First-principles data

gaseous SbO(OH)2⁺ (singlet, rearranged, cation of: dihydroxooxoantimony) was studied in ωB97X-D3(BJ), where its shortest Sb-O distance equals 1.871 Å.

An O atom (neighbours Ga at 1.90 Å (which has 3 O), In at 2.14 Å (5 O), In at 2.23 Å (6 O), In at 2.49 Å (6 O); 2.81 Å from the defect) at an O vacancy (charge +1; the missing O was bonded to 2 In and 1 Ga; nearest metals Ga at 2.0 Å, In at 2.3 Å, In at 2.4 Å, Ga at 2.9 Å and In at 3.5 Å) in a-In-Ga-O (cation ratio In:Ga = 3:1) was studied in HSE06 on r²SCAN geometries (remark: not checked against measurements; a learned potential made the glass; it may ionize in a larger cell; this form is never the stable one in HSE06), where its isotropic ¹⁷O hyperfine coupling equals -72.7 MHz, its principal ¹⁷O hyperfine value (smallest in size) equals -66.6 MHz, its principal ¹⁷O hyperfine value (middle in size) equals -67.0 MHz and its principal ¹⁷O hyperfine value (largest in size) equals -84.3 MHz.

Within r²SCAN ΔSCF on r²SCAN+rVV10 geometries, a Si atom (in SiH; bonded to H, and to 3 O of the surface) of reacted SiH2I2 (split into SiH (on O), H (on Al) and 2 × I (on Al)) on bare α-Al₂O₃ (0001) substrate (areal coverage of 0.73 per square nanometer) (remark: its lab check passed, but had no case like this; other products may be lower) is found to have a core-level Si 2p3/2 binding energy (from the vacuum level of the adsorbate-free surface, calibrated to one measured line) of 106.66 eV.

an isolated neutral Rb–Re atom pair (different orbitals for different spins, lowest state found) was studied in scalar-relativistic CCSD(T) (remark: unlike r2SCAN's), where its net number of unpaired spins (1.6 Å apart) equals 2 and its net number of unpaired spins (1.8 Å apart) equals 2.

the fourth intermediate in the aqueous cleavage of the Ge-O bond of GeF3-OGe(OH)3 (a cluster model of GeO2) by HCl (3 further explicit waters, etchant at 1 mol/L, its parts already together, associative path; at this point: adduct) was studied in ωB97M-V/SMD//B3LYP-D4, where its Ge-O Wiberg bond order (bond to the leaving group) equals 0.35, its intrinsic atomic orbital charge on the central Ge equals 1.68 e, its intrinsic atomic orbital charge on the leaving O equals -0.78 e and its Ge-Cl Wiberg bond order (new bond) equals 0.72.

the fragmentation of adsorbed Al(C₂H₅)Cl₂ into AlCl₂ and C₂H₅ adspecies on Al-terminated Al₃Ti(110) was studied in harmonic transition-state theory on RPBE//rev-vdW-DF2, where its log10 of the forward rate constant in s⁻¹ (200 °C) equals 7.6, its log10 of the forward rate constant in s⁻¹ (300 °C) equals 8.5, its log10 of the forward rate constant in s⁻¹ (400 °C) equals 9.0, its log10 of the backward rate constant in s⁻¹ (300 °C, per site at unit coverages) equals 9.5 and its log10 of the reaction probability per collision from the gas (300 °C) equals -2.0.

a Si dangling bond (backed by two C and one N) near the interface of nitrided SiO2 on 4H-SiC(11-20) (0.6 Å into the 4H-SiC from interface 2, total charge 0, reaction: Si-H + H′2 → Si-H′ + HH′) was studied in r²SCAN + transition-state theory with a kT/h prefactor (remark: one path at one site in one model; the same calculation in HSE06 missed its lab check), where its log10 of the zero-point-corrected forward rate per second (at 125 °C) equals -12.5, its log10 of the zero-point-corrected forward rate per second (at 400 °C) equals -1.9, its log10 of the zero-point-corrected reverse rate per second (at 125 °C) equals -20.5 and its log10 of the zero-point-corrected reverse rate per second (at 400 °C) equals -6.6.

Within rev-vdW-DF2 on r²SCAN+rVV10 geometries, one CH4 molecule in borophosphosilicate glass with three B and two P to 14 Si (modelled as Si28B6P4O75) (at one cell's bottleneck, in a ring of 5 Si, 1 B, 1 P and 7 O atoms, centred 1.93 Å from the nearest atom of the undisturbed glass, closest contact H to O 2.10 Å) (remark: not checked against measurements; the glass is a bond-switching model) is found to have a barrier to permeation (highest point of the easiest path through the glass, relative to the free gas) of 1.35 eV and a barrier to diffusion (highest point of the easiest path through the glass, relative to the lowest site) of 1.55 eV.

Within r²SCAN+rVV10, CF4 adsorbed on AlN(0001), with NH2 on three in four of the top Al atoms and NH3 on the rest (coverage 1.00 per nm², intact) (remark: the slab has an unscreened polarization field) is found to have a net Bader charge on the adsorbate of -0.02 e and a vacuum level shift on adsorption of 0.00 eV.

the Si(NHSiH₃)(NH₂)₂-NH₂ + H₃PO₄ reaction in water (Si–N bond breaking, silicon nitride cluster model) (explicit solvation by 3 further H2O, 1 mol dm⁻³ etchant, by an associative mechanism) was studied in r²SCAN-D4/SMD//B3LYP-D4 (remark: this method missed its lab check; in ωB97M-V/SMD it lies below a neighboring minimum, so is no barrier from that side), where its Gibbs energy of the second transition state relative to the separated reactants (2 H transfers, 25 °C) equals -34.2 kJ/mol.

polar Pca2₁ orthorhombic ZrO₂ (biaxially strained (+3%) (001) film, monodomain state, direction 1 the long axis and direction 3 the polar axis, with P measured from fluorite) was studied in DFT (LDA) (remark: not checked against measurements), where its piezoelectric constant d33,f of a clamped film (along its normal) equals -8.15 pm/V.

Within DD-r²SCAN, interstitial H next to interstitial H in monoclinic HfO2 (P21/c) (net spin 0 μB at charge +2 and 1 μB at charge +1) (remark: one charge is never the lowest (negative U); the pair isn't bound at some charges; from an extrapolated curve; such values missed their lab check) is found to have a relaxation energy (charge +1, from the geometry of charge +2) of 0.83 eV and a Huang Rhys factor (charge +1, from the geometry of charge +2) of 21.